Calculations on In-site Mn at the (111) ISF in InSb [F-43m] (net charge -1 e) with DFT-r2SCAN yield a Bader charge of Mn at the site nearest the fault plane of 0.80 e, a nearest-neighbour distance of Mn at the site closest to the fault plane of 2.736 angstrom, a net atomic charge of Mn from Bader analysis, far from the fault of 0.80 e and a distance between Mn and its closest neighboring atom, far from the fault of 2.73 angstrom.